1. N_O in low-density a-InGaZnO4 (4.75 g/cm³), O site, original bond lengths 1.84 Å (Ga), 2.04 Å (In), 2.11 Å (In): DFT-HSE06 (remark: a learned potential made the glass; not checked against measurements, and a related check on crystals missed; a single hole may be bound too weakly; one site in one model) correlation energy U 0.88 eV
2. interstitial O in amorphous In-Ga oxide (In:Ga = 3:1), at a site where it rests at charge 0 as a peroxide ion, with O bonded to In at 2.12 Å, In at 2.24 Å, and O bonded to In at 2.20 Å, In at 2.28 Å: DD-PBE0 (remark: a learned potential made the glass; not checked against measurements, and a related check on crystals missed; a single hole may be bound too weakly; one site in one model) correlation energy U -0.77 eV
3. O_i in a-In-Ga-O (In:Ga = 1:2), site whose q = 0 optimized structure is a peroxide, cation distances 2.00 Å (Ga) and 2.27 Å (In) for one O, 1.91 and 2.02 Å (both Ga) for the other: DFT-HSE06 (remark: a learned potential made the glass; not checked against measurements, and a related check on crystals missed; a single hole may be bound too weakly; one site in one model) correlation energy U -0.14 eV
4. N_O in amorphous In-Ga-Zn-O (In:Ga:Zn = 5:1:3), site: O, original bonds: O–Zn 1.91 Å, O–Zn 1.99 Å, O–In 2.25 Å: HISS (remark: a learned potential made the glass; not checked against measurements, and a related check on crystals missed; a single hole may be bound too weakly; one site in one model) correlation energy U -0.57 eV
5. O_i in a-In-Zn-O (In:Zn = 2:1), at a site where it rests at charge 0 as a peroxide ion, with O bonded to In at 2.18 Å, In at 2.28 Å, In at 2.38 Å, In at 2.59 Å, and O bonded to In at 2.23 Å, In at 2.33 Å, In at 2.49 Å: HISS (remark: a learned potential made the glass; not checked against measurements, and a related check on crystals missed; a single hole may be bound too weakly; one site in one model; a lower form of another sort isn't counted) correlation energy U -0.85 eV
6. oxygen interstitial defect in amorphous In-Ga-Zn oxide of metal composition In:Ga:Zn = 1:1:2, site hosting a peroxide anion at net defect charge 0, cation–O distances 1.94 Å (Ga), 1.98 and 2.24 Å (both Zn) for one atom, 2.09 and 2.22 Å (both Zn) for the other: DFT-r2SCAN (remark: a learned potential made the glass; not checked against measurements, and a related check on crystals missed; a single hole may be bound too weakly; one site in one model) correlation energy U 0.03 eV
7. Si vacancy near the HfO2/Si(001) interface, 3.1 Å into the silicon beneath its HfO2-covered top (001) surface (interface 1), position bonded to 4 Si: DFT-HSE06 (remark: one site in one model; includes a wider rearrangement of the stack; the carrier is trapped on other atoms nearby; not converged with the cell's size; this method missed its lab check) defect effective U parameter centered on charge state +1 0.07 eV
8. molecular O2 at an interstitial site in a-Ga2O3, at the edge of a void, where it stays an S = 1 O2 molecule at net charge 0, neither O attached to a metal atom: DFT-r2SCAN (remark: a learned potential made the glass; not checked against measurements, and a related check on crystals missed; one site in one model) correlation energy U 0.34 eV
9. N_O in amorphous In-Ga-Zn-O (In:Ga:Zn = 4:2:3), oxygen position formerly bound to one zinc (1.94 Å) and three indium atoms (2.12, 2.24, 2.28 Å): HISS (remark: a learned potential made the glass; not checked against measurements, and a related check on crystals missed; a single hole may be bound too weakly; one site in one model) correlation energy U -0.22 eV
10. substitutional nitrogen impurity (N_O) in an amorphous oxide of In and Zn in the atomic ratio 5:1, site: O, original bonds: O–In 2.06 Å, O–In 2.13 Å, O–In 2.24 Å: HISS (remark: a learned potential made the glass; not checked against measurements, and a related check on crystals missed; a single hole may be bound too weakly; one site in one model; includes a lasting rearrangement of the glass) correlation energy U 0.26 eV
11. a Si dangling bond (backed by three N) near the interface of Si3N4 on the polar faces of GaN, 5.1 Å into the amorphous Si3N4 from interface 2, the N face, (000-1), of GaN against Si3N4: HISS (remark: one site in one model; the same calculation in HSE06 missed its lab check) defect effective U parameter centered on charge state 0 1.56 eV
12. O2 as a molecular interstitial in an amorphous oxide with cation composition Ga:Zn = 1:5, in the configuration beside a void that for defect charge 0 is triplet-state O2, one oxygen atom having a 2.40 Å bond to zinc and the other no bond to a metal: HISS (remark: a learned potential made the glass; not checked against measurements, and a related check on crystals missed; one site in one model) correlation energy U 0.42 eV
13. missing O atom near the interface of amorphous Al2O3 with amorphous InGa3Zn2O8, at a depth of 1.6 Å in amorphous InGa3Zn2O8 from interface 2, with 1 Ga and 2 Zn nearest neighbors: HISS (remark: one site in one model; includes a wider rearrangement of the stack; a lower structure may be missing; the same calculation in HSE06 missed its lab check) defect effective U parameter centered on charge state +1 -2.36 eV
14. O3≡Si• dangling bond near the SiO2/Si0.5Ge0.5(001) interface, with the Si0.5Ge0.5 pseudomorphically strained to Si, at a depth of 3.2 Å in amorphous SiO2 from interface 2: HISS (remark: one site in one model; the same calculation in HSE06 missed its lab check) defect effective U parameter centered on charge state 0 1.63 eV
15. an interstitial O2 molecule in amorphous In-Zn oxide (In:Zn = 1:3), at a site beside a void where it rests at charge 0 as a triplet O2 molecule, with O bonded to Zn at 2.23 Å, and O bonded to In at 2.48 Å: HISS (remark: a learned potential made the glass; not checked against measurements, and a related check on crystals missed; one site in one model) correlation energy U 1.11 eV
16. O2 as a molecular interstitial in an amorphous oxide with cation composition Ga:Zn = 1:1, site: beside a void, form at q = 0: triplet O2, metal bonds: none on the first O, Zn at 2.39 Å on the second O: HISS (remark: a learned potential made the glass; not checked against measurements, and a related check on crystals missed; one site in one model) correlation energy U -0.24 eV